Q: What does PET-OMat-S (machine-learned potential) give for La3CuPbSe7 (lanthanum copper lead selenide) (P63)?
A: The volume is 27 Å³ per atom.

Task: estimate the PET-OMAD-S (machine-learned potential) result for V5Se4 (vanadium selenide) (I4/m) (+4.5% axial strain in the [100] direction).
Answer: volume 16 Å³ per atom

Q: What does DFT-PBEsol give for NbP6O12 (R-3)?
A: The volume is 15 Å³ per atom.

Q: What does vdW-DF2 give for SnBiSe3 (tin bismuth selenide) (R-3) (ε_biax = +0.8% in the (0001) plane)?
A: The volume is 34 Å³ per atom.